Formula & Space group & Method & Result \\
\hline
La8Mg2In & C2/m, #12 & r²SCAN & imaginary part of the dielectric constant due to interband transitions at 0.5 eV 90; imaginary part of the dielectric constant due to interband transitions at 0.75 eV 60; imaginary part of the dielectric constant due to interband transitions at 1 eV 45; imaginary part of the dielectric constant due to interband transitions at 1.25 eV 38; imaginary part of the dielectric constant due to interband transitions at 1.5 eV 32; imaginary part of the dielectric constant due to interband transitions at 2 eV 22 \\
TaIr5Ga4 & P4/mmm, #123 & r²SCAN & imaginary part of the dielectric constant due to interband transitions at 3 eV 14; imaginary part of the dielectric constant due to interband transitions at 5 eV 11 \\
La8Ge3AsTe4 & R-3m, #166 & r2SCAN+rVV10 & imaginary part of the dielectric constant due to interband transitions at 3 eV 9.1; imaginary part of the dielectric constant due to interband transitions at 5 eV 9.2 \\
HoPd3S4 & Pm-3n & r²SCAN & imaginary part of the dielectric constant due to interband transitions at 3 eV 9.8; imaginary part of the dielectric constant due to interband transitions at 5 eV 7.8 \\
Ir2TiSn & I4/mmm & r²SCAN & imaginary part of the dielectric constant due to interband transitions at 0.5 eV 34; imaginary part of the dielectric constant due to interband transitions at 0.75 eV 27; imaginary part of the dielectric constant due to interband transitions at 1 eV 25; imaginary part of the dielectric constant due to interband transitions at 1.25 eV 24; imaginary part of the dielectric constant due to interband transitions at 1.5 eV 16; imaginary part of the dielectric constant due to interband transitions at 2 eV 21 \\
Fe2CoAuN & P4/mmm, #123 & r²SCAN & imaginary part of the dielectric constant due to interband transitions at 3 eV 14; imaginary part of the dielectric constant due to interband transitions at 5 eV 12 \\
YAg2Zn2 & C2/m, #12 & r²SCAN & imaginary part of the dielectric constant due to interband transitions at 0.5 eV 53; imaginary part of the dielectric constant due to interband transitions at 0.75 eV 44; imaginary part of the dielectric constant due to interband transitions at 1 eV 31; imaginary part of the dielectric constant due to interband transitions at 1.25 eV 23; imaginary part of the dielectric constant due to interband transitions at 1.5 eV 18; imaginary part of the dielectric constant due to interband transitions at 2 eV 16 \\
Sc2Pd8Te & P4/mmm, #123 & r²SCAN & imaginary part of the dielectric constant due to interband transitions at 3 eV 18; imaginary part of the dielectric constant due to interband transitions at 5 eV 6.3 \\
La2MgGe2 & P4/mbm & r²SCAN & imaginary part of the dielectric constant due to interband transitions at 3 eV 15; imaginary part of the dielectric constant due to interband transitions at 5 eV 8.7 \\
BaAuGe3 & I4mm, #107 & r²SCAN & imaginary part of the dielectric constant due to interband transitions at 3 eV 16; imaginary part of the dielectric constant due to interband transitions at 5 eV 6.9 \\
Ca2Sc2Bi2P & I4/mmm, #139 & r2SCAN+rVV10 & imaginary part of the dielectric constant due to interband transitions at 0.5 eV 12; imaginary part of the dielectric constant due to interband transitions at 0.75 eV 7.2; imaginary part of the dielectric constant due to interband transitions at 1 eV 6.0; imaginary part of the dielectric constant due to interband transitions at 1.25 eV 7.6; imaginary part of the dielectric constant due to interband transitions at 1.5 eV 8.3; imaginary part of the dielectric constant due to interband transitions at 2 eV 11 \\
Ni3Sb2Te2 & C2/m, #12 & r²SCAN & imaginary part of the dielectric constant due to interband transitions at 3 eV 13; imaginary part of the dielectric constant due to interband transitions at 5 eV 7.4 \\